PBEsol gives LiMnO4Rh (Imma, No. 74) (+2% strain applied along the [100] axis) an electron effective mass of 1.37 m₀.
PBEsol gives O4TiZr (Pmn21, No. 31) (ε_biax = +2% in the (001) plane) a strain energy of 4.166 meV per atom and a mean in-plane stress (negative in compression) of 1.855 GPa.
PBE predicts that W (Fm-3m, No. 225) has a DOS near E_F (about ±0.2 eV) of 1.314 states/eV per atom and a mean Fermi velocity ⟨v_F⟩ of 4.664 10⁵ m/s.
MACE-MPA-0 (machine-learned potential) predicts that Ca2O4S2TiZr (I4mm, No. 107) has a stiffness matrix element C44 of 27.58 GPa.